DFT results

- elpasolite Cs2NaLuCl6: r2SCAN+rVV10 K/G 1.69, P-wave velocity VP 3.44 km s⁻¹, vt 1.98 km s⁻¹, Debye sound velocity vD 2.20 km s⁻¹, Debye temperature TD 212 K, amorphous limit of the lattice thermal conductivity 0.43 W/(m K)
- LiCoGaF6 (space group P42nm): r2SCAN+U ΔHf -2.82 eV atom⁻¹
- K3YAc2O6 (space group C2/m): DFT-r2SCAN average electron effective mass 0.47 m0
- Sc4CuGa3 (space group Pmm2): DFT-r2SCAN Sc 3d orbital occupancy per atom 1.8, band center ε_3d − EF of occupied Sc states -1.51 eV, Cu 3d orbital occupancy per atom 9.7, band center ε_3d − EF of occupied Cu states -3.36 eV, Ga 4s orbital occupancy per atom 1.2, band center ε_4s − EF of occupied Ga states -6.55 eV
- Pa3Pd2Si4 (space group C2/m): DFT-r2SCAN unscreened intraband plasma energy 1.95 eV, lowest bare plasma energy over all polarisations 1.51 eV, energy of the lowest-lying plasmon 16.02 eV, solar absorptance of an opaque sample 46 %, luminous transmittance T_lum for a 10 nm thin film 23 %, width of the energy range where the principal components of Re ε differ in sign 0.00 eV
- Hf2Ir5Si3 (space group Cmc21): DFT-r2SCAN DOS at the Fermi level 0.31 per eV per atom
- Fr3AuSn4 (space group Pmmn): DFT-r2SCAN ΔHf -0.38 eV atom⁻¹
- NbMo2Ge6 (space group C222): DFT-r2SCAN elastic tensor component C11 303 GPa, elastic tensor component C12 66.3 GPa, elastic tensor component C13 100 GPa, elastic tensor component C22 314 GPa, elastic tensor component C23 95.9 GPa, elastic tensor component C33 387 GPa
- Ti6Pd5Au (space group Cmmm): DFT-r2SCAN DOS at the Fermi level 0.79 per eV per atom
- zirconium phosphate sulfate (space group Cc): DFT-r2SCAN elastic tensor component C44 42.5 GPa, elastic tensor component C55 45.5 GPa, elastic tensor component C66 41.6 GPa, elastic tensor component C15 -1.2 GPa, elastic tensor component C25 -14.6 GPa, elastic tensor component C35 -9.5 GPa
- LaYZn2In2 (space group P-3m1): DFT-r2SCAN colour parameter L* 75, a* (CIELAB colour) 1, color parameter b* 7, C* value in CIELAB color space 7
- Sc6PdIn2 (space group P-62m): DFT-r2SCAN bulk modulus B0 73 GPa